* CaBr4 (P-1): r2SCAN+rVV10 electron mass (at 8° from [11−1]) 0.31 m_e, electron mass (at 8° from [1−10]) 6.7 m_e, electron mass (at 7° from [101]) 20 m_e
* Sr3OSe2 (C2/c): r2SCAN+rVV10 electron mass (at 6° from a) 0.24 m_e, electron mass (at 6° from the normal to the ab plane) 0.27 m_e, electron mass (along b) 0.36 m_e
* Cs3Pr2SmTe6 (C2/m): r2SCAN+rVV10 electron mass (along b) 0.42 m_e, electron mass (along a) 0.42 m_e, electron mass (normal to the ab plane) 0.64 m_e
* AgZn2F6 (C2/m): DFT-r2SCAN electron mass (at 8° from [10−1]) 2.6 m_e, electron mass (along b) 4.8 m_e, electron mass (at 13° from [101]) 11 m_e
* CrBrF6 (P21): r2SCAN+rVV10 electron mass (along b) 7.1 m_e, electron mass (at 2° from the normal to the ab plane) 12 m_e, electron mass (at 2° from a) 41 m_e
* BaWF7 (P2_1/m): r2SCAN+U electron mass (at 12° from [10−1]) 4.8 m_e, electron mass (along b) 8.2 m_e, electron mass (at 23° from the normal to the bc plane) 14 m_e
* CoTcCl6 (C2/m): r2SCAN+U+rVV10 electron mass (along b) 25 m_e, electron mass (normal to the ab plane) 33 m_e, electron mass (along a) 47 m_e
* BiCmTe3 (R3m): r2SCAN+rVV10 electron mass (in the ab plane) 0.79 m_e, electron mass (along c) 1.3 m_e
* CsCoCrF6 (C2/m): r2SCAN+U electron mass (along c) 0.82 m_e
* Cs2LiAlSb2 (Ibam): r2SCAN+rVV10 electron mass (along a) 0.39 m_e, electron mass (along c) 0.44 m_e, electron mass (along b) 1.6 m_e
* MnIn3Br5 (I4/mcm): r2SCAN+U+rVV10 electron mass (in the ab plane) 0.57 m_e, electron mass (along c) 3.1 m_e
* C7H9ClN4O (P-1): r2SCAN+rVV10 electron mass (at 2° from a) 3.6 m_e, electron mass (at 20° from [01−1]) 24 m_e, electron mass (at 7° from [111]) 40 m_e